PET-OMat-S (machine-learned potential) gives WRhNiAg (P4mm) a lowest zone-center optical phonon frequency (negative if imaginary) of 93.59 cm⁻¹. PET-OMAD-S (machine-learned potential) gives KRhSe2 (R-3m) a lowest zone-center optical phonon frequency (negative if imaginary) of 100.9 cm⁻¹. SevenNet-l3i5 (machine-learned potential) gives Ca2ZrPt7P3 (I-4m2) a lowest zone-center optical phonon frequency (negative if imaginary) of 36.39 cm⁻¹. DFT-PBEsol predicts that CuNi2InSb (P3m1) has a lowest zone-center optical phonon frequency (negative if imaginary) of 94.23 cm⁻¹. PET-OMat-S (machine-learned potential) predicts that Sr3HgSb2O9 (P-3m1) has a lowest zone-center optical phonon frequency (negative if imaginary) of -177.8 cm⁻¹. SevenNet-l3i5+D3(BJ) (machine-learned potential) gives C24H10F24N10Rh2 (P-1) (P = 0.5 GPa) a lowest zone-center optical phonon frequency (negative if imaginary) of 24.14 cm⁻¹. DFT (r2SCAN) gives Gd4PtHg2Ga (Pmmm) (-1.5% uniaxial strain parallel to [010]) a lowest zone-center optical phonon frequency (negative if imaginary) of 12.37 cm⁻¹. Stillinger-Weber (force field) gives Hg3STe2 (P3m1) a lowest zone-center optical phonon frequency (negative if imaginary) of 19.71 cm⁻¹. DFT (r2SCAN) gives Ga2BN3 (Imm2) (P = 7.5 GPa) a lowest zone-center optical phonon frequency (negative if imaginary) of 180.6 cm⁻¹. SevenNet-0 (machine-learned potential) predicts that InP3N4 (Cm) (remark: doubtful: it relaxed to a cell whose proportions differ from the given one's by over 8%) has a lowest zone-center optical phonon frequency (negative if imaginary) of 58.09 cm⁻¹. hybrid DFT (HSE06) gives Si3C2Sn (P3m1) a lowest zone-center optical phonon frequency (negative if imaginary) of 68.06 cm⁻¹. MACE-MPA-0 (machine-learned potential) gives ordered Zr0.5Ti0.5S1.75Se0.25 (Cm) a lowest zone-center optical phonon frequency (negative if imaginary) of 39.10 cm⁻¹.